Computed values

compound; space group; case; method; remark; result
Si–O bond scission by HF2⁻(aq) in the As-doped oxide cluster model SiF3-OAs(OH)2; -; explicit solvation by 3 further H2O, 1 mol dm⁻³ etchant, associative mechanism as an alternative to the lowest route found; LC-ωPBE-D3(BJ)/SMD//B3LYP-D4; this method missed its lab check; Gibbs energy barrier at 25 °C (largest rise from the reactants or any minimum reached first) 37.1 kJ/mol
monoclinic HfO2; -; H interstitial, N↑ − N↓ equivalent to 1 μB at q = 0 and 0 μB at q = -1; HISS; "one charge is never the lowest (negative U); one vibration describes it poorly; the host also self-traps holes; such values missed their lab check"; emission width at 0 K (hole capture at charge -1) 0.59 eV
cyclic CH2CH2CHCHCH adsorbed on the Rh(111) surface; -; -; rev-vdW-DF2; this method missed its lab check; formation energy (against CH4(g) and H2(g)) 3.59 eV
Si-terminated C49-TiSi2(021) slab (cell edges a < c < b) with adsorbed SiH4; -; -; rev-vdW-DF2; this method missed its lab check on binding energies; "harmonic free energy of adsorption at 10 Pa (200 °C) 0.85 eV; harmonic free energy of adsorption at 10 Pa (300 °C) 1.06 eV; harmonic free energy of adsorption at 10 Pa (400 °C) 1.26 eV"
pair of neutral F and Ne atoms in vacuum; -; lowest electronic state found, positive when Ne carries the partial positive charge; scalar-relativistic r2SCAN; -; "dipole moment (1.3 Å apart) 1.55 D; dipole moment (1.4 Å apart) 1.33 D; dipole moment (1.5 Å apart) 1.12 D; dipole moment (1.6 Å apart) 0.92 D; dipole moment (1.8 Å apart) 0.59 D; dipole moment (2 Å apart) 0.35 D"
atomic selenium (one atom) on a freestanding monolayer h-BN nanosheet with a single N-site vacancy; -; the relaxed defect's two sides differ, and one is called the upper, where it lands from below; HSE06-D3(BJ) on r2SCAN+rVV10 geometries; -; "net spin moment 1 μB; computed gap between the filled and empty levels at Γ (in a periodic sheet of 71 atoms) 1.42 eV"
HCHO(ads) → HCO(ads) + H(ads) on Si-terminated PtSi(011) (axes b < a < c); -; -; rev-vdW-DF2; this method missed its lab check; "activation barrier from the adsorbed reactant 1.41 eV; energy of the transition state relative to the gas-phase reactant -0.60 eV"
Al1 Zr1; Cmcm; Zr vacancy; RPBE; "the same calculation in r2SCAN missed its lab check on diffusion in compounds; its lowest form is Al vacancy plus Al on Zr's site"; effective formation energy (stoichiometric crystal at 300 °C) 2.64 eV
reaction [Ti(OH)4(H2O)2] + C2H6O2 ⇌ [Ti(C2H5O2)(OH)3] + 3 H2O in aqueous solution; -; ligand, in any protonation state: ethylene glycol; r2SCAN-D4/SMD//B3LYP-D4 with no outer waters; not checked against measurements, and ωB97M-V/SMD's mean absolute error on binding constants is 8.1 log units; log10 of the equilibrium constant at 25 °C 4.7
α-Al2O3; R-3c; Cr on the Al site, charge 0, spin 3/2, about C3 symmetry, nucleus: O with 3 Al at 1.85 to 1.99 Å and 1 Cr at 1.99 Å, 1.99 Å from the atom with the most spin, mean of 3 alike; r2SCAN on HSE06 geometries; in a test radical the isotropic part was over 25% off the all-electron value; "isotropic ¹⁷O hyperfine coupling a -0.15 MHz; axial ¹⁷O hyperfine coupling b (A∥ = a + 2b) 0.99 MHz"
amorphous In-Ga mixed oxide with a molar In-to-Ga ratio of 3:1; -; "O atom (bonded to 2 In and 2 Ga; 3.82 Å from the defect) at an O vacancy (charge 0; the missing O was bonded to 3 In; nearest metals In at 1.8 Å, In at 2.2 Å, In at 2.3 Å, In at 2.8 Å and Ga at 3.8 Å)"; HSE06 on r2SCAN geometries; "such values missed their lab check; a learned potential made the glass"; quadrupole coupling C_Q of ¹⁷O 2.03 MHz
Co_5 on clean β-Si3N4(0001); -; lowest-lying isomer found, unreacted with the support; rev-vdW-DF2; "the same calculation in r2SCAN+rVV10 missed its lab check; the surface is metastable, as it has a lower form"; "binding energy per atom against isolated adatoms (positive if bound) -0.03 eV; energy per atom relative to the bulk metal 0.68 eV; binding energy per atom against free atoms (positive if bound) 4.49 eV; energy to split into adsorbed clusters of 3 and 2 atoms -0.60 eV"
splitting of chemisorbed SiH2 into adsorbed SiH and a hydrogen adatom on Si-terminated Mo3Si(110); -; -; r2SCAN+rVV10//rev-vdW-DF2; "the same calculation in rev-vdW-DF2 missed its lab check; the top lies below the separated reactants or products"; activation barrier from the adsorbed reactant 0.16 eV
amorphous In-Ga-Zn oxide (In:Ga:Zn = 5:1:3); -; "O atom (bonded to 1 In, 1 Ga and 2 Zn; 2.86 Å from the defect) at an O vacancy (charge 0; the missing O was bonded to 2 In, 1 Ga and 1 Zn; nearest metals Ga at 1.8 Å, In at 2.1 Å, In at 2.1 Å, Zn at 2.5 Å and Ga at 3.5 Å)"; HSE06 on r2SCAN geometries; "such values missed their lab check; a learned potential made the glass"; quadrupole coupling C_Q of ¹⁷O -3.33 MHz
amorphous SiO2 film surface with an areal OH density of 4.1/nm²; -; "reaction O-H* + MoOCl4 → O-MoOCl3* + HCl at a full inhibitor layer of trimethoxy(propyl)silane (bound by Si(nPr)(OMe)3 + H* → SiC5H13O2* + CH4O; 2.8 per nm²), less one molecule per cell,, A = 1.45 nm² per cell"; r2SCAN+rVV10; "not checked against measurements; one patch of a glass that a learned potential made; the slab has a lower form"; "transition-state energy (relative to the separated reactants) -0.24 eV; activation barrier (from the adsorbed state) 0.81 eV; shift of the transition-state energy by the inhibitor (inhibited less uninhibited surface, each at its best site) 0.20 eV; reaction energy (from the separated reactants to the adsorbed products) -0.54 eV; reaction energy (from the separated reactants to the separated products) 0.19 eV"
amorphous-phase Ga2O3; -; "O atom (bonded to 3 Ga; 3.66 Å from the defect) at interstitial H (charge -1; as H on metal; nearest metals Ga at 1.6 Å, Ga at 1.9 Å, Ga at 2.8 Å, Ga at 2.9 Å and Ga at 2.9 Å)"; r2SCAN; "such values missed their lab check; a learned potential made the glass; usually not the lowest form at this charge"; "quadrupole coupling C_Q of ¹⁷O 5.54 MHz; field-gradient asymmetry η 0.42"
Cd1 Te1; -; H interstitial, charge +1, C3v symmetry, local vibrational mode: the highest of 2, mainly a stretch of Te-H; HSE06 at r2SCAN's lattice; -; harmonic wavenumber (64-site cell, one k-point) 2074 cm-1
a regular Si-Si bond with added H near the interface of SiO2 on Si(001); -; 0.2 Å into the amorphous SiO2 from interface 2; HSE06; "one site in one model; the passivant doesn't stay bonded at the defect; the defect moves or rebonds away from this site"; "net spin moment (charge state 0) 1 μB; length of the H atom's shortest bond, to Si (charge state 0) 1.485 Å; intrinsic atomic orbital (IAO) charge of the H atom (charge state 0) -0.11 e; largest Hirshfeld spin of one atom, on Si (charge state 0) 0.55 μB"
reactant complex of the gas-phase reaction Hf(CH3O)3Cp + B(OH)(OSiH3)2 → Hf(OB(OSiH3)2)(CH3O)3 + CpH; -; "singlet; second reactant: a molecular model of boron's hydroxyl; surface modeled: silica"; ωB97X-D3(BJ); -; "H-C distance (bond that the reaction forms) 2.96 Å; H-C Mayer bond order (bond that the reaction forms) 0.00"
gas-phase reaction CF2CCHC(CF2)OH → CF2CCHC(CF2)O + H; -; -; r2SCAN-D4//PBE0-D3(BJ); -; reaction enthalpy at 298 K 320.9 kJ/mol
pair of neutral S and Mn atoms in vacuum; -; lowest electronic state found, positive when Mn carries the partial positive charge; scalar-relativistic r2SCAN; -; dipole moment (1.8 Å apart) 4.20 D
gas-phase dissociative ionization e⁻ + ReO2(NMe2) → ReO2⁺ + NMe2 + 2 e⁻; -; -; PBE0-D3(BJ)//ωB97X-D3(BJ); "not checked against measurements; a ground state's spin is unsure"; thermochemical threshold energy at 0 K 13.62 eV
wurtzite AlN with 12.5% Zn and 4.17% W on the cation sublattice; -; fully relaxed Al40Zn6W2N48 supercell, one special quasi-random structure; r2SCAN; not checked against measurements; "lattice constant a 3.146 Å; lattice constant c 5.022 Å"
SF⁻ + Br dissociation channel of isolated SFBr⁻; -; -; ωB97M-V//ωB97X-D3(BJ); not checked against measurements; dissociation energy at 0 K 1.87 eV